Simulation summary

compound; system; method; remark; ⁶⁷Zn NQCC (C_Q) [MHz]; η_Q
amorphous InGaZnO4; Zn atom (bonded to 5 O at 1.97 to 2.17 Å), defect-free, quenched sample 8; r2SCAN meta-GGA; "such values missed their lab check; a learned potential made the glass"; -14.7; 0.72